Computed values

Task: estimate the DFT-HSE06 result for VTaO₄(0 0 1) surface (P2₁/c) (5.0 Å thick).
Answer: conduction band minimum below the vacuum level 3.57 eV

Task: estimate the HSEsol+SOC result for the (100) surface of NaBGeO4 (I-4) (9.6 Å film).
Answer: conduction band minimum below the vacuum level 3.74 eV